First-principles data

Crystal  Case  Theory  Remark  Result
bare Cu(111) surface  reaction HfCp(NMe2)3 → Hf(C5H5)(NMe2)2* + NMe2* (HfCp(NMe2)3 = (cyclopentadienyl)tris(dimethylamido)hafnium) at a full inhibitor layer of acetic acid (bound by AcOH → C2H3O2* + ½ H2; 6.7 per nm²), less one molecule per cell,, 1.48 nm² surface unit cell, gas-phase pressure of 10 Pa  transition-state theory on optB88-vdW//r²SCAN+rVV10  not checked against measurements; a product has no bond to the surface, and might desorb; a surface atom is drawn up, over an unknown barrier; from a constrained structure, not a true saddle; the inhibitors move aside, over an unknown barrier; the product can fall back, so it assumes a further step that takes 1 s; with estimated vibrations  log10(net TOF / s⁻¹) at 150 °C, without competing reactions -15.2; log10(net TOF / s⁻¹) at 250 °C, without competing reactions -15.6; log10(net TOF / s⁻¹) at 350 °C, without competing reactions -15.8
gas-phase reaction Ca(dmamp)2 → Ca(dmamp) + dmamp  dmamp: 1-dimethylamino-2-methyl-2-propoxo  a collision-limit estimate on CCSD(T)//PBE0-D3(BJ)  not checked against measurements; the program warned about an electronic state  log10 k_∞ (s⁻¹), upper bound, 200 °C -32.0; log10 k_∞ (s⁻¹), upper bound, 300 °C -22.8; log10 k_∞ (s⁻¹), upper bound, 400 °C -16.3